{"compound": "AlN(10-10) with coadsorbed OH and H, one on each first-layer Al and N atom, respectively", "system": "Ga atom (bonded to 3 C, and to O of the surface) of intact adsorbed GaMe3, coverage 1.08 per nm²", "method": "HSE06 ΔSCF on r2SCAN+rVV10 geometries", "remark": "its lab check passed, but had no case like this; the surface is metastable, as it has a lower form; its calibration, in a metal, may not carry over", "binding energy Eb of the gallium 2p3/2 level with respect to the vacuum level of the surface without adsorbates (calibrated to one measured line) [eV]": 1121.02}
{"compound": "V_O–H complex near the a-Al2O3/a-InGaZnO4 interface", "system": "2.0 Å into the amorphous Al2O3 from interface 1", "method": "HISS", "remark": "one site in one model; the defect moves or rebonds away from this site; a lower structure may be missing; the passivant doesn't stay bonded at the defect; includes a wider rearrangement of the stack; its depth differs with its charge; not checked against measurements", "binding energy of H relative to a free H atom (positive if bound), Fermi level at the VBM of amorphous InGaZnO4 [eV]": 6.18, "Eb(H) at EF = midgap of a-InGaZnO4 (vs. free H atom, Eb > 0 means bound) [eV]": 4.40, "energy released on binding a free H atom, with the Fermi level at the conduction-band minimum of amorphous InGaZnO4 [eV]": 2.62}
{"compound": "MgZnO2 (Pmc21) with Zr on 6.25% of the Mg sites (1.3×10²¹ cm⁻³)", "system": "ordered alloy, periodic array of neutral dopants, at the undoped r2SCAN lattice, no spin-orbit coupling", "method": "TASK on r2SCAN geometries", "remark": "not checked against measurements", "M_rms·V_cell for dopant scattering of electrons (q = 0.74 Å⁻¹, states 1.26 eV from Ec) [eV Å³]": 57}
{"compound": "uncovered W(110) substrate", "system": "one impact of a neutral 75 eV Ar atom, incident along the normal, aimed at a point 0.1 Å from the highest W atom, on a line that passes 0.10 Å from W at the top and 1.48 Å from W 2.1 Å below the top, slab at 0 K", "method": "r2SCAN molecular dynamics", "remark": "one trajectory, not a mean", "maximum depth d_max of Ar below the topmost host atom (negative above it) [Å]": -1.15, "distance of closest approach between the projectile and any W atom [Å]": 1.23, "maximum recoil energy Er,max of W slab atoms [eV]": 38.63}
{"compound": "the reaction Ru(acac)2(CO)2* → Ru(acac)(CO)2* + acac* on Ru(0001) precovered with 7.5 O per nm²", "system": "1.59 nm² cell, acac: acetylacetonate", "method": "optB88-vdW//rev-vdW-DF2", "remark": "the same calculation in rev-vdW-DF2 missed its lab check on clean surfaces' barriers; any barrier to entering the layer is left out; only an estimate, as no saddle converged", "transition-state energy referenced to the vapor-phase reactant [eV]": -1.18}
{"compound": "the aqueous equilibrium [As(H3SiO4)(OH)2] + H4SiO4 ⇌ [As(H3SiO4)2(OH)] + H2O", "system": "ligand, in any protonation state: silicate", "method": "ωB97M-V/SMD//B3LYP-D4 with 12 explicit outer waters", "remark": "not checked against measurements, and ωB97M-V/SMD's mean absolute error on binding constants is 2.5 log units", "log10 equilibrium constant (25 °C)": -2.4, "ΔG°_rxn(25 °C) [kJ mol⁻¹]": 13.7}
{"compound": "Sc-doped wurtzite Zn0.67Mg0.33O with Sc on 8.33% of cation sites and charge-compensating vacancies on 4.17% of cation sites", "system": "stress-free, one quasi-random Zn26Mg16Sc4O48 cell, uniform polarization reversal through the layered hexagonal structure", "method": "DFT (PBEsol)", "remark": "not checked against measurements", "energy barrier to polarisation reversal, ΔEb [meV per formula unit]": 19.1, "relative energy of the reversed state (initial state = 0, dopants not redistributed) [meV per formula unit]": 12.5}
{"compound": "reaction TiCpCl3* → TiCpCl2* + Cl* on Si-terminated C54-TiSi2(111) precovered with 5.1 I per nm²", "system": "1.36 nm² cell", "method": "rev-vdW-DF2", "titanium-chlorine distance in the activated complex (bond being broken) [Å]": 3.19, "abs(ν_imag) at the TS, rigid slab [cm⁻¹]": 37, "net adsorbate charge at the transition state from Bader analysis [e]": -0.28, "ZPE difference between transition state and initial state [eV]": -0.01}
{"compound": "gas-phase formation of NiClI and SiH2ClI from NiCl2 and SiH2I2 via ligand exchange", "method": "transition-state theory with Eckart tunneling on CCSD(T)//ωB97X-D3(BJ)", "remark": "not checked against measurements; its basis overbinds saddles with such heavy atoms, so the barrier is probably too low", "log10(k∞/cm³ molecule⁻¹ s⁻¹) at 100 °C": -15.2, "log10(k∞/cm³ molecule⁻¹ s⁻¹) at 200 °C": -15.0, "log10(k∞/cm³ molecule⁻¹ s⁻¹) at 300 °C": -14.8, "log10(k∞/cm³ molecule⁻¹ s⁻¹) at 400 °C": -14.7}
{"compound": "MeOH adsorbed on GaN(0001), with three F for every four top Ga atoms", "system": "coverage 0.95 per nm², intact", "method": "ωB97M-V//r2SCAN+rVV10", "remark": "not checked against measurements; the slab has an unscreened polarization field; a bond of the surface opens", "adsorbate binding energy Eb (more negative = stronger binding) [eV]": -1.93}
{"compound": "Sb2Te3", "system": "primary knock-on tellurium atom, tetradymite structure, bonded to 6 Sb, 140-atom cell at 0 K, at r2SCAN+rVV10's lattice, kicked about 3° off [0001], 48° from pointing at a bonded neighbour, on a line that passes 2.4 Å from the Sb atom 2.1 Å ahead, one trajectory after a recoil of 10.9 eV", "method": "r2SCAN molecular dynamics", "distance of the primary knock-on atom (PKA) from its initial position at 78.72 fs [Å]": 2.42, "distance of the primary knock-on atom (PKA) from its initial position at 115.95 fs [Å]": 3.08, "distance of the primary knock-on atom (PKA) from its initial position at 175.71 fs [Å]": 3.78, "distance of the primary knock-on atom (PKA) from its initial position at 265.71 fs [Å]": 3.88, "distance of the primary knock-on atom (PKA) from its initial position at 393.21 fs [Å]": 3.32}
{"compound": "cubic GaAs", "system": "point defect Ir_Ga, charge +1, spin 1/2, about C3v symmetry, nucleus: Ga with 4 As at 2.45 to 2.46 Å, 7.02 Å from the atom with the most spin, mean of 3 alike", "method": "DD-PBE0 on HSE06 geometries", "remark": "sensitive to the k-mesh; rough, as it's sensitive to the k-mesh; the isotropic part lacks core polarization", "A_iso(⁶⁹Ga) [MHz]": 22.9, "⁶⁹Ga anisotropic hyperfine parameter b (A∥ = a + 2b) [MHz]": 0.99}
{"compound": "4H-SiC", "system": "(As_Si–Cl_C) defect complex, 4H polytype, charge +2, Cs symmetry", "method": "DFT (r2SCAN)", "interatomic distance d_Cl–Si from the defect Cl, averaged over 3 adjacent Si atoms [Å]": 2.241, "net spin magnetic moment [μ_B]": 0}
{"compound": "Ga-Zn-O in the amorphous phase (Ga:Zn at. ratio 5:1)", "system": "Ga atom (bonded to 5 O; 3.68 Å from the defect) at interstitial H (charge -1; as H on metal; nearest metals Ga at 1.6 Å, Ga at 2.1 Å, Ga at 2.5 Å, Ga at 3.0 Å and Ga at 3.7 Å)", "method": "LAK on r2SCAN geometries", "remark": "such values missed their lab check; a learned potential made the glass; usually not the lowest form at this charge; includes a lasting rearrangement of the glass", "C_Q(⁷¹Ga) [MHz]": 7.1}
{"compound": "ScCl3 adsorbed on Sc/Si-terminated ScSi(010) (axes c < a < b)", "method": "optB88-vdW//rev-vdW-DF2", "remark": "the same calculation in rev-vdW-DF2 missed its lab check on binding energies", "Gibbs adsorption energy within the harmonic approximation at 200 °C and 10 Pa [eV]": -2.75, "Gibbs adsorption energy within the harmonic approximation at 300 °C and 10 Pa [eV]": -2.48, "Gibbs adsorption energy within the harmonic approximation at 400 °C and 10 Pa [eV]": -2.21}
{"compound": "Ni3Al", "space_group": "Pm-3m", "system": "randomly placed Ni vacancies, 12.0 per 100 lattice sites, or 16% of the Ni sites, begun with parallel moments, atoms at rest, averaged over directions, two spin channels in parallel", "method": "r2SCAN + Kubo-Greenwood on PBEsol geometries", "remark": "over 15% unsure, as the sampled cells differ; spin mixing could raise it; spin-orbit coupling, which is left out, would probably raise it; any ferromagnetism of this host is weak, and may not be real; a cell changed shape, which a film might not allow; this functional tends to overestimate metals' moments", "electrical resistivity in the T → 0 limit [μΩ-cm]": 66.3, "ratio of residual resistivity ρ0 to defect content [μΩ cm per % of sites]": 5.5}